Simulation summary

When LaHf4Mo2 (Cmmm) is calculated with DFT (r2SCAN), the mass density is 11.39 g/cm³, the energy relative to the most stable decomposition products is 77 meV/atom, the cohesive energy per atom is 5.80 eV per atom and the total density of states (TDOS) at E_F is 0.97 per eV per atom.

We ran r²SCAN+rVV10 on As2 Ge1 S5 (P6_3/mmc) and found that its mass density is 3.94 g/cm³, its energy relative to the most stable decomposition products is 141 meV/atom, its cohesive energy per atom is 3.31 eV per atom and its total density of states (TDOS) at E_F is 0.10 per eV per atom.

When MgWN2 (magnesium tungsten nitride) (P6_3/mmc) is calculated with DFT (r2SCAN), the mass density is 10.13 g/cm³, the energy relative to the most stable decomposition products is -198 meV/atom and the cohesive energy per atom is 5.89 eV per atom.

When MgAl2Se4 (magnesium aluminum selenide) (Cmmm) is calculated with r²SCAN+rVV10, the mass density is 4.01 g/cm³, the energy relative to the most stable decomposition products is 39 meV/atom and the cohesive energy per atom is 3.99 eV per atom.

We ran DFT (r2SCAN) on BaMnO2 (barium manganese oxide) (Pna2_1) and found that its mass density is 5.30 g/cm³, its energy relative to the most stable decomposition products is 89 meV/atom and its cohesive energy per atom is 5.07 eV per atom.

We ran r²SCAN+rVV10 on Ge1 Ir2 O7 (P-42_1m) and found that its mass density is 8.98 g/cm³, its energy relative to the most stable decomposition products is 50 meV/atom, its cohesive energy per atom is 5.04 eV per atom and its total density of states (TDOS) at E_F is 0.32 per eV per atom.

We ran DFT (r2SCAN) on Al2MoO6 (aluminum molybdenum oxide) (Pbcm) and found that its mass density is 2.95 g/cm³, its energy relative to the most stable decomposition products is 102 meV/atom and its cohesive energy per atom is 5.99 eV per atom.

We ran r²SCAN+rVV10 on NaScTe2 (sodium scandium telluride) (P-3m1) and found that its mass density is 4.70 g/cm³, its energy relative to the most stable decomposition products is -92 meV/atom and its cohesive energy per atom is 4.00 eV per atom.

We ran DFT (r2SCAN) on the Ni-Pd-Ag compound Ni3Pd4Ag (P4/mmm) and found that its mass density is 10.76 g/cm³, its energy relative to the most stable decomposition products is 46 meV/atom, its cohesive energy per atom is 4.14 eV per atom and its total density of states (TDOS) at E_F is 1.06 per eV per atom.

We ran DFT (r2SCAN) on Al2 B2 Mn4 Mo2 Zn5 (Cmmm) and found that its mass density is 6.86 g/cm³, its energy relative to the most stable decomposition products is 65 meV/atom, its cohesive energy per atom is 3.63 eV per atom and its total density of states (TDOS) at E_F is 0.35 per eV per atom.

When the V-Pd compound VPd2 (C2/c) is calculated with DFT (r2SCAN), the mass density is 10.05 g/cm³, the energy relative to the most stable decomposition products is 36 meV/atom, the cohesive energy per atom is 4.57 eV per atom and the total density of states (TDOS) at E_F is 0.64 per eV per atom.

We ran DFT (r2SCAN) on the Ta-Os-Ir compound TaOsIr (Cmmm) and found that its mass density is 20.47 g/cm³, its energy relative to the most stable decomposition products is -20 meV/atom, its cohesive energy per atom is 8.26 eV per atom and its total density of states (TDOS) at E_F is 0.45 per eV per atom.

When Rh4Zn3Sn (R-3m) is calculated with DFT (r2SCAN), the mass density is 10.68 g/cm³, the energy relative to the most stable decomposition products is -1 meV/atom, the cohesive energy per atom is 4.20 eV per atom and the total density of states (TDOS) at E_F is 0.30 per eV per atom.

We ran DFT (r2SCAN) on the Co-Ga compound Co2Ga3 (I4/mmm) and found that its mass density is 7.81 g/cm³, its energy relative to the most stable decomposition products is 87 meV/atom, its cohesive energy per atom is 3.70 eV per atom and its total density of states (TDOS) at E_F is 0.39 per eV per atom.

We ran DFT (r2SCAN) on BaAl2ZrO6 (barium aluminum zirconium oxide) (Pbcn) and found that its mass density is 4.69 g/cm³, its energy relative to the most stable decomposition products is 96 meV/atom and its cohesive energy per atom is 6.56 eV per atom.

We ran DFT (r2SCAN) on Mg2HfZrO6 (magnesium hafnium zirconium oxide) (R3) and found that its mass density is 5.97 g/cm³, its energy relative to the most stable decomposition products is 63 meV/atom and its cohesive energy per atom is 6.64 eV per atom.

When LaRuF7 (lanthanum ruthenium fluoride) (P2_1/c) (nonmagnetic calculation) is calculated with r²SCAN+rVV10, the mass density is 5.34 g/cm³, the cohesive energy per atom is 4.91 eV per atom and the total density of states (TDOS) at E_F is 0.865 per eV per atom.

We ran DFT (r2SCAN) on Ba2 O6 Po1 Zr1 (Fm-3m) and found that its mass density is 6.95 g/cm³ and its cohesive energy per atom is 5.65 eV per atom.

We ran DFT (r2SCAN) on CuZr2MoN4 (copper zirconium molybdenum nitride) (P-1) and found that its mass density is 6.68 g/cm³, its energy relative to the most stable decomposition products is 99 meV/atom, its cohesive energy per atom is 6.13 eV per atom and its total density of states (TDOS) at E_F is 0.04 per eV per atom.

When CaFe2O4-type strontium samarium oxide is calculated with r²SCANh, the mass density is 6.97 g/cm³ and the energy relative to the most stable decomposition products is 13 meV/atom.

We ran DFT (r2SCAN) on Li4IrO4 (lithium iridium oxide) (P2/c) and found that its mass density is 5.30 g/cm³, its energy relative to the most stable decomposition products is 121 meV/atom and its cohesive energy per atom is 4.34 eV per atom.

We ran r²SCAN+U on AlRuVO5 (aluminum ruthenium vanadium oxide) (Cc) and found that its mass density is 5.44 g/cm³ and its energy relative to the most stable decomposition products is 67 meV/atom.

When WNi3P5 (tungsten nickel phosphide) (R3m) is calculated with r²SCAN+rVV10, the mass density is 7.03 g/cm³, the energy relative to the most stable decomposition products is 100 meV/atom, the cohesive energy per atom is 4.93 eV per atom and the total density of states (TDOS) at E_F is 0.41 per eV per atom.

When the Ti-In compound TiIn (P4/mmm) is calculated with DFT-PBEsol, the mass density is 7.33 g/cm³, the energy relative to the most stable decomposition products is -27 meV/atom and the total density of states (TDOS) at E_F is 0.79 per eV per atom.